We ran r²SCAN on Ag3Cd2In (space group P-3m1, no. 164) and found that its net moment is 0.0 μB/atom.
We ran GGA-PBEsol on AlScSi (space group Cmcm, no. 63) and found that its energy of formation is -0.5 eV/atom.
When N2ScZr (space group P4_2/mmc, no. 131) is calculated with r²SCAN, the density is 5.83 g/cm³, the energy above competing phases is -6 meV/atom, the cohesive energy is 6.93 eV/atom and the states at Fermi level is 0.23 per eV per atom.
When ordered Hf0.5Ti0.5N (space group P6_3/mmc, no. 194) is calculated with r²SCAN, the bulk modulus is 284 GPa.
When K14S30Sc5TlY10 (space group C2/m, no. 12) (gap: HSE06, wavelength: 193, period: 100, width: 30, height: 150) is calculated with r²SCAN with the gap of HSE06, with independent particles, the film's refractive index n at 193 nm is 2.18 and the film's extinction coefficient k at 193 nm is 1.18.
We ran r²SCAN on Ca3GeMgN4 (space group Pnna, no. 52) and found that its density is 3.51 g/cm³, its energy above competing phases is 17 meV/atom and its cohesive energy is 4.39 eV/atom.
When Ga2Ni2Ti (space group P-3m1, no. 164) is calculated with G₀W₀@r²SCAN, the lifetime of electrons at 2 eV by G0W0 is 3.4 fs, the inelastic mean free path of electrons at 2 eV by G0W0 is 1.4 nm, the inelastic mean free path of electrons at 5 eV by G0W0 is 1.1 nm, the lifetime of holes at 2 eV by G0W0 is 8.9 fs and the inelastic mean free path of holes at 2 eV by G0W0 is 1.3 nm.
When the (10-11) surface of V3ON (space group R-3) is calculated with r²SCAN, the surface energy is 1.8 J/m2.
When LaGa2AlN4 (space group P3121) is calculated with r²SCAN, the electronic permittivity is 6.09, the lowest optical vibration at Γ is 75 cm⁻¹, the highest vibration at Γ, with the longitudinal shift is 781 cm⁻¹ and the mean frequency of the polar vibrations is 244 cm⁻¹.
When NSc2Sn (space group P6_3/mmc, no. 194) is calculated with r²SCAN, the density is 5.46 g/cm³, the energy above competing phases is 29 meV/atom, the cohesive energy is 5.42 eV/atom and the states at Fermi level is 0.29 per eV per atom.
When Cr5Ho13O42Sb6 (space group P1, no. 1) is calculated with r²SCAN+U (remark: 4f moments left out; the magnetic order is undecided), the largest atomic moment is 2.46 μB, the magnetisation is 0.22 T and the lead of parallel spins over the best other order is 0.0 meV per magnetic atom.
When Be2GeN4Si (space group I-42m, no. 121) is calculated with r²SCAN, the computed least direct gap is 3.86 eV.
We ran HSE on Be2N3P (space group Cmc2_1, no. 36) (temperature: 300, grain: 20) and found that its lattice thermal conductivity in its best direction at 300 K by the Boltzmann equation in HSE06 is 149.49 W/(m K), its mean lattice thermal conductivity with one isotope of each element at 300 K by the Boltzmann equation in HSE06 is 124.91 W/(m K), its share of the heat-carrying phonons' scattering that is by four-phonon collisions at 300 K by the Boltzmann equation in HSE06 is 2.7 %, its free path beyond which half of the heat is carried at 300 K by the Boltzmann equation in HSE06 is 148.5 nm, its lattice thermal conductivity along a at 300 K by the Boltzmann equation in HSE06 is 104.65 W/(m K) and its lattice thermal conductivity along b at 300 K by the Boltzmann equation in HSE06 is 119.91 W/(m K).
We ran HSE on Mg3Sb2 (space group C2/m, no. 12) and found that its computed band gap is 1.0 eV. Experiment gives Mg3Sb2 (α, P-3m1) a band gap of 0.82 eV (298 K).
When the (10-11) surface plane of Hg3IrO6 (space group R-3, no. 148) is calculated with r²SCAN, the surface energy is 0.5 J/m2.
We ran HSE on O2PtZn (space group C2/m, no. 12) and found that its net moment is 0.0 μB/atom.
When Hf(CN2)2 (space group Pbcn) is calculated with DD-r²SCANH with spin-orbit coupling, the excess of the least direct gap over the band gap by DD-r2SCANH is 0.00 eV.
When LuRuSi3 (space group I4mm, no. 107) (spin-orbit: if heavy) is calculated with Eliashberg theory (on r²SCAN's linear response, with PBEsol's spin-orbit correction), the coherence length without defects in r2SCAN, with any correction for spin-orbit coupling is 110 nm, the spread of the superconducting gap over the Fermi surface in r2SCAN, with any correction for spin-orbit coupling is 47 % and the product of λ and the phonons' mean square energy in r2SCAN, with any correction for spin-orbit coupling is 379 meV².
We ran r²SCAN on LiN4Zr3 (space group Pm-3m, no. 221) and found that its shear modulus is 175 GPa and its Young's modulus is 422 GPa.
We ran r²SCAN+rVV10 on ordered BeTe0.25Se0.75 (space group P-43m, no. 215) and found that its shear modulus is 53 GPa and its Young's modulus is 128 GPa.
When Ga2In7Ni9 (space group P-62m, no. 189) is calculated with r²SCAN, the plasma energy in r2SCAN is 5.09 eV, the resistivity at 300 K of a square wire 8 nm wide in r2SCAN is 7.5 μΩ cm, the phonon-limited resistivity at 77 K by Ziman's formula in r2SCAN is 1.42 μΩ cm, the Drude lifetime of the electrons at 300 K in r2SCAN is 21.3 fs, the rise of the phonon-limited resistivity with temperature at 300 K in r2SCAN is 0.360 % per K and the ratio of the highest to the lowest resistivity by direction is 8.49.
When CaN5OTa3 (space group P1, no. 1) is calculated with HSE, the volume is 12 Å³/atom.
We ran G₀W₀@r²SCAN on ordered Mg0.25Zn0.75Ag (space group Im-3m, no. 229) and found that its lifetime of electrons at 2 eV by G0W0 is 20.9 fs, its inelastic mean free path of electrons at 2 eV by G0W0 is 19.9 nm, its inelastic mean free path of electrons at 5 eV by G0W0 is 4.5 nm, its lifetime of holes at 2 eV by G0W0 is 10.5 fs and its inelastic mean free path of holes at 2 eV by G0W0 is 11.5 nm.
When CdCu2O4 (space group I4_1/a, no. 88) (temperature: 300) is calculated with Boltzmann equation in PET-MAD, on a structure that the potential relaxed and DFT didn't, the mean lattice thermal conductivity at 300 K by the Boltzmann equation in a learned potential is 8.21 W/(m K), the lattice thermal conductivity in its best direction at 300 K by the Boltzmann equation in a learned potential is 8.48 W/(m K), the lattice thermal conductivity in its worst direction at 300 K by the Boltzmann equation in a learned potential is 8.08 W/(m K), the ratio of the best direction's lattice thermal conductivity to the worst's at 300 K by the Boltzmann equation in a learned potential is 1.05, the mean lattice thermal conductivity with one isotope of each element at 300 K by the Boltzmann equation in a learned potential is 8.31 W/(m K) and the mean width of the phonons, as a share of their frequency, at 300 K by the Boltzmann equation in a learned potential is 1.63 %.